Crystal; Space group; System; observed; Functional; Remark; Result
wurtzite-type ZnO with magnesium substituted on 16.7% of the cation sites; -; (0001) film at +1% biaxial strain, one quasi-random Zn40Mg8O48 cell; -; r²SCAN+rVV10; not checked against measurements; "cell parameter a 3.264 Å; c 5.122 Å"
Rb2SbBr6; #225; -; a = 10.67 Å (K2PtCl6 type); r2SCAN; without dispersion, so weakly bound layers or chains may lie too far apart; unit-cell edge length a 10.779 Å
ZB AlN containing 6.25% boron (cation basis); -; stress-free, one quasi-random Al45B3N48 cell; -; r²SCAN+rVV10; not checked against measurements; cell parameter a 4.321 Å
Mg2Ir5GeB2; #127; -; -; r2SCAN; -; "unit-cell edge length a 9.407 Å; lattice constant c 2.920 Å"
TiO2 (rutile phase, 8-f.u. supercell, 1 Ti replaced with C); -; stress-free, space group Cm, the ideal rutile cell's axes a ≤ b; -; LDA; not checked against measurements; "lattice parameter along the a axis 4.568 Å; length of lattice vector b 4.621 Å; lattice constant c 2.897 Å; volume per formula unit 30.57 Å^3; maximum angular distortion of the unit cell from 90° 0.8 deg"
layered hexagonal (held flat) AlN with Sc on 33.3% of the cation sites; -; clamped to the wurtzite phase's (0001) plane at 0% biaxial strain, one quasi-random Al32Sc16N48 cell; -; r2SCAN; not checked against measurements; "cell parameter a 3.264 Å; c 4.500 Å"
wurtzite AlN co-doped with Mg (8.33% of cation sites) and Hf (8.33% of cation sites); -; (0001) film at -1% biaxial strain, one quasi-random Al40Mg4Hf4N48 cell; -; r2SCAN; not checked against measurements; "cell parameter a 3.143 Å; c 5.044 Å"
rock-salt Ga0.75Sc0.25N doped with 8.33 at.% Y (cation basis); -; stress-free, one quasi-random Ga32Sc12Y4N48 cell; -; LDA; not checked against measurements; cell parameter a 4.322 Å
La5Cu4P4O4Cl2; #139; -; -; r2SCAN; -; "unit-cell edge length a 4.065 Å; lattice constant c 40.849 Å"
beryllium and hafnium co-doped AlN, hexagonal BN-like polymorph with planarity enforced, 16.7% and 16.7% of cation sites respectively; -; stress-free, one quasi-random Al32Be8Hf8N48 cell; -; LDA; not checked against measurements; "cell parameter a 3.292 Å; c 4.262 Å"
rock-salt GaN doped with 16.7 at.% Y (cation basis); -; stress-free, one quasi-random Ga40Y8N48 cell; -; PBEsol; not checked against measurements; cell parameter a 4.421 Å
(111)-stacked superlattice of perovskite-structured SrTiO3 and CaZrO3; -; 2 and 2 cation planes in turn, stress-free, space group R3, pseudocubic axes a ≤ b ≤ c; -; LDA; not checked against measurements; "lattice parameter along the a axis 3.933 Å; length of lattice vector b 3.933 Å; lattice constant c 3.933 Å; volume per formula unit 60.81 Å^3; average bond angle at anions shared by neighboring octahedra 155.5 deg; maximum angular distortion of the unit cell from 90° 0.7 deg"